Computed values

## the reaction CH3C(CH)N* → CH3CN* + CH* on Mo(110)
rev-vdW-DF2 results
remark: this method missed its lab check
activation barrier from the adsorbed reactant: 0.61 eV

## H-transfer step from adsorbed CH3NCH to the Ru(0001) surface, CH3NCH* → CH3NC* + H*
optB88-vdW//rev-vdW-DF2 results
remark: the same calculation in rev-vdW-DF2 missed its lab check
activation barrier from the adsorbed reactant: 0.79 eV